First-principles data

[r²SCAN+rVV10] CuK4RbAs2 (P6_3/mmc): formation energy = -0.46 eV/atom